We ran r²SCAN on Se_I in NaH4O2I (space group P-1) (1/6 substitution) and found that its substitution energy is 2.32 eV.

When MgPd4Ag4 (space group I4/mmm) is calculated with SevenNet-l3i5 (machine-learned potential), the energy of formation is -0.17 eV/atom.

When Sc4IrCoNi2 (space group R-3m) is calculated with HSE, the computed band gap is 0.00 eV.

We ran r2SCAN+rVV10 on the Pb5STe4 (010) surface (space group C2/m) (t_film = 6.7 Å) and found that its electron affinity is 4.33 eV.

When Co substituting for Ni in MnRh4NiGa2 (space group P4/mmm) (1 in 4) is calculated with MACE-MPA-0 (machine-learned potential), the substitution energy is 0.16 eV.

When the Y2ScRh3 (010) surface (space group Cmmm) (t_film = 14.1 Å) is calculated with r²SCAN, the surface energy is 1.28 J/m2.

We ran HSE on Ga_Ge (site 1 of 2) in BeCdGe2P4 (space group I-4) (1/10 substitution) and found that its computed widest gap near the Fermi level is 1.733 eV and its computed gap between filled and empty levels is 0.000 eV.

We ran r²SCAN on Au_Mg in Mg2Sn2P3As (space group C2) (1/12 substitution) and found that its computed widest gap near the Fermi level is 1.106 eV and its computed gap between filled and empty levels is 0.000 eV.

When the (010) surface of PtNiCu3 (space group Imm2) (3.5 Å film) is calculated with GGA-PBEsol, the density of states within about 0.2 eV of the Fermi level is 1.105 states/eV per atom, the spin polarisation near the Fermi level is -44.94 % and the largest spin moment on one atom is 0.442 μB.

When the NaBaAgSnSe4 (100) surface (space group I-4) (t_film = 11.1 Å) is calculated with r2SCAN+SOC, the ionization energy is 5.77 eV.

When Cr_Ta in GdTaO4 (space group P2/c) (1/4 substitution) is calculated with r²SCAN, the net spin moment of the cell is 29 μB and the largest spin moment on one atom is 6.758 μB.

When Ir4Bi3SbSe4 (space group R3) is calculated with GGA-PBEsol, the hole mass (harmonic mean over directions) is 0.348 m_e, the median energy of the optical transitions is 2.664 eV and the energy of mixing from IrBiSe and IrSbSe in the P213 structure is 4.128 meV/atom.